DFT results

hexagonal Ti (titanium) in P6_3/mmc, free-standing wire, 1.16 nm across and running along [2-1-10],, 18-atom cell, competing spin state with max. moment magnitude 0.79 μ_B and Σm_i = 1.44 μ_B / PBEsol on rescaled r²SCAN geometries (remark: partly reconstructed from the ideal cut; a lower magnetic state may have been missed) / relative energy per cell of 18 atoms (reference spin state: largest moment 0.79 μB, sum of moments 1.5 μB) -0.001 eV